HSE run on Cs3FeBr5 [I4/mcm] (remark: doubtful) finished: calculated largest energy gap near the Fermi level = 3.411 eV